Simulation summary

With DFT-r2SCAN, we obtain for OsNbTa in Amm2, no. 38 a net spin moment of 0.00 μ_B/atom. With DFT-HSE06, we obtain for ScLaSe3 in Pnma, no. 62 a net spin moment of 0.00 μ_B/atom. Calculations on ReBeP in I4mm with DFT-r2SCAN yield a net spin moment of 0.00 μ_B/atom. Calculations on ZnSrSbAs in Pnma, no. 62 with DFT-r2SCAN yield a net spin moment of 0.00 μ_B/atom. With DFT-PBE, we obtain for BaGeF6 in R-3m, no. 166 a net spin moment of 0.00 μ_B/atom. With r2SCAN+rVV10, we obtain for DyB3O6 in P1, no. 1 (remark: 4f moments left out) a net spin moment of 0.00 μ_B/atom. With DFT-r2SCAN, we obtain for LaYBeO4 in P21/c a net spin moment of 0.00 μ_B/atom. With r2SCAN+D4, we obtain for Bi3(C2O4)2Cl5 in P1 a net spin moment of 0.00 μ_B/atom. Calculations on full-Heusler SnHfNi2 in Fm-3m, no. 225 with DFT-PBE yield a net spin moment of 0.00 μ_B/atom. With DFT-r2SCAN, we obtain for AcPtGe2 in Cmcm a net spin moment of 0.00 μ_B/atom. With r2SCAN+rVV10, we obtain for MnAs2S4 in C2/c a net spin moment of 0.00 μ_B/atom. Calculations on Au3Na2RbTe3 in R-3c, no. 167 with DFT-r2SCAN yield a net spin moment of 0.00 μ_B/atom. Calculations on UH6B in P-3m1, no. 164 with DFT-PBE yield a net spin moment of 0.38 μ_B/atom. With DFT-r2SCAN, we obtain for Cu2Na3O4 in P21/c, no. 14 a net spin moment of 0.00 μ_B/atom. Calculations on TiOF2 in P-6m2 with DFT-r2SCAN yield a net spin moment of 0.00 μ_B/atom. With DFT-r2SCAN, we obtain for K2Rb4Kr3Te3 in I4/mmm, no. 139 a net spin moment of 0.00 μ_B/atom.